Simulation summary

Formula & Symmetry & System & expt. & Functional & Remark & Result \\
\hline
Ba$_2$TaS$_2$Se$_2$ & I4/mmm & point defect $\mathrm{S_{Se}}^{0}$, supercell size: 35 atoms & - & MVS & - & electronic DOS in a window of about ±0.4 eV centered on the Fermi energy 0.366 states/eV per atom \\
Ca2RhPt3Si4 & P-4m2 & neutral Si vacancy (site 1 of 3), 40-atom cell & - & SCAN+rVV10 & - & electronic DOS in a window of about ±0.4 eV centered on the Fermi energy 0.399 states/eV per atom \\
CaYSe$_2$F & P4/nmm & point defect $\mathrm{Y_{Ca}}^{0}$, supercell size: 30 atoms & - & PBEsol & - & electronic DOS in a window of about ±0.4 eV centered on the Fermi energy 0.051 states/eV per atom \\
LaCu2Al3 & P6/mmm & - & - & SOGGA & - & electronic DOS in a window of about ±0.4 eV centered on the Fermi energy 0.322 states/eV per atom \\
Sc$_5$BiTe$_4$ & Immm & point defect $\mathrm{Bi_{Sc}}^{0}$ (site 2 of 3), supercell size: 30 atoms & - & LDA & - & electronic DOS in a window of about ±0.4 eV centered on the Fermi energy 0.708 states/eV per atom \\
fcc Fe & Fm$\bar{3}$m & - & ordered moment = 0.7 μB (γ, for Fe, neutron diffraction) & HISS & - & electronic DOS in a window of about ±0.4 eV centered on the Fermi energy 0.518 states/eV per atom; electron spin polarization in an energy window around E$_F$ -60.80 %; maximum site-projected spin moment 3.251 μB \\
HfTa$_2$WC$_4$ & R3m & - & - & r²SCAN+rVV10 & - & electronic DOS in a window of about ±0.4 eV centered on the Fermi energy 0.291 states/eV per atom \\
TiTa$_5$Pt$_2$ & P$\bar{4}$m2 & point defect $\mathrm{Ta_{Ti}}^{0}$, supercell size: 32 atoms & - & PBEsol & - & electronic DOS in a window of about ±0.4 eV centered on the Fermi energy 0.876 states/eV per atom \\
V14WMo & Cmmm & neutral W-on-V antisite (site 2 of 6), 32-atom cell & - & optB88-vdW & - & electronic DOS in a window of about ±0.4 eV centered on the Fermi energy 1.426 states/eV per atom \\
VWMoRu & F$\bar{4}$3m & - & - & rMS-RPBEl & - & electronic DOS in a window of about ±0.4 eV centered on the Fermi energy 0.945 states/eV per atom \\
HfPd$_3$Al$_2$ & P$\bar{3}$m1 & - & - & r²SCAN+SOC & - & electronic DOS in a window of about ±0.4 eV centered on the Fermi energy 0.428 states/eV per atom \\
MnVSe$_3$ & Pm & point defect $\mathrm{Va_{Se}}^{0}$ (next to 3 Mn and 1 V), supercell size: 30 atoms & - & r2SCAN & doubtful: the cells may be in different spin or electronic states, so their differences needn't come from the stated change & electronic DOS in a window of about ±0.4 eV centered on the Fermi energy 0.448 states/eV per atom; M$_{tot}$ per cell 0.009 μB \\
Ti$_6$NO & R$\bar{3}$ & - & - & rMS-RPBEl & - & electronic DOS in a window of about ±0.4 eV centered on the Fermi energy 0.670 states/eV per atom \\
Hf$_3$Ti$_2$C$_5$ & C2/m & point defect $\mathrm{Ag_{Ti}}$, substitution level 1/6 & - & r²SCAN+SOC & - & electronic DOS in a window of about ±0.4 eV centered on the Fermi energy 0.226 states/eV per atom \\
Ba$_4$La$_3$YTe$_8$ & R$\bar{3}$m & point defect $\mathrm{Va_{Ba}}^{0}$ (site 2 of 2), supercell size: 32 atoms & - & PBEsol & - & electronic DOS in a window of about ±0.4 eV centered on the Fermi energy 0.443 states/eV per atom \\
Pt$_9$CuZn$_2$ & P4/mmm & point defect $\mathrm{Ga_{Zn}}$, substitution level 1/8 & - & r2SCAN & - & electronic DOS in a window of about ±0.4 eV centered on the Fermi energy 0.736 states/eV per atom \\
Ni3Sn-type Ti$_3$In & - & point defect $\mathrm{Y_{In}}$, substitution level 1/6 & - & PBEsol & - & electronic DOS in a window of about ±0.4 eV centered on the Fermi energy 1.261 states/eV per atom \\
MgCu2O3 & Pmmn & Al substituting for Mg, 1 in 8 & - & r2SCAN & - & electronic DOS in a window of about ±0.4 eV centered on the Fermi energy 0.397 states/eV per atom \\
Sc$_3$RuPt$_2$ & P4/mmm & point defect $\mathrm{Va_{Sc}}^{0}$ (14-fold site), supercell size: 24 atoms & - & PBEsol & doubtful & electronic DOS in a window of about ±0.4 eV centered on the Fermi energy 0.378 states/eV per atom \\
MnTe2 & Cmcm & neutral Mn vacancy, 24-atom cell & - & r²SCAN+rVV10 & - & electronic DOS in a window of about ±0.4 eV centered on the Fermi energy 0.275 states/eV per atom; electron spin polarization in an energy window around E$_F$ 0.14 %; M$_{tot}$ per cell 3.677 μB; maximum site-projected spin moment 3.840 μB \\
La$_2$Pt$_4$Ga$_3$Si & P$\bar{4}$m2 & point defect $\mathrm{La_{Ga}}^{0}$ (4-fold site), supercell size: 30 atoms & - & HISS & - & electronic DOS in a window of about ±0.4 eV centered on the Fermi energy 0.425 states/eV per atom \\
Mg2Ag5Cu & Pbam & Au substituting for Mg, 1 in 8 & - & vdW-DF3-opt2 & - & electronic DOS in a window of about ±0.4 eV centered on the Fermi energy 0.283 states/eV per atom \\
Y$_2$Rh$_3$Au & R$\bar{3}$m & - & - & r²SCAN+SOC & - & electronic DOS in a window of about ±0.4 eV centered on the Fermi energy 0.734 states/eV per atom \\
InAl$_5$N$_4$P$_2$ & Cm & point defect $\mathrm{O_{i}}^{0}$, supercell size: 36 atoms & - & PBEsol & - & electronic DOS in a window of about ±0.4 eV centered on the Fermi energy 0.083 states/eV per atom \\
CsRb$_2$OsO$_4$ & I$\bar{4}$m2 & - & - & LDA & - & electronic DOS in a window of about ±0.4 eV centered on the Fermi energy 0.520 states/eV per atom; electron spin polarization in an energy window around E$_F$ 45.78 %; maximum site-projected spin moment 0.561 μB \\
LaZnHfAs$_3$ & P2$_1$/m & point defect $\mathrm{Zn_{As}}^{0}$ (next to 1 Hf, 2 La and 3 Zn), supercell size: 24 atoms & - & OFR2 & - & electronic DOS in a window of about ±0.4 eV centered on the Fermi energy 0.267 states/eV per atom \\
V$_5$P$_3$N & P6$_3$/mcm & - & - & HSE06 & - & electronic DOS in a window of about ±0.4 eV centered on the Fermi energy 0.581 states/eV per atom \\
Mo$_3$P & I$\bar{4}$2m & - & - & r2SCAN & - & electronic DOS in a window of about ±0.4 eV centered on the Fermi energy 0.669 states/eV per atom \\
CrFe3Sb4 & P-3m1 & - & - & PBEsol & - & electronic DOS in a window of about ±0.4 eV centered on the Fermi energy 0.962 states/eV per atom; electron spin polarization in an energy window around E$_F$ -17.10 %; maximum site-projected spin moment 2.580 μB \\
Pd3Se & P1 & neutral Se vacancy, 32-atom cell & - & PBEsol & - & electronic DOS in a window of about ±0.4 eV centered on the Fermi energy 0.647 states/eV per atom \\
ScNi$_2$Au & P4/mmm & point defect $\mathrm{Au_{Ni}}^{0}$, supercell size: 32 atoms & - & PBEsol & - & electronic DOS in a window of about ±0.4 eV centered on the Fermi energy 0.450 states/eV per atom \\
Sr2Pt3AuSi4 & P-4m2 & Li substituting for Au, 1 in 4 & - & vdW-DF-cx & - & electronic DOS in a window of about ±0.4 eV centered on the Fermi energy 0.428 states/eV per atom \\